Computed values

Task: estimate the r²SCAN result for the (023) surface of Sc4SbS2 (Cmcm).
Answer: E_vac − EF 3.15 eV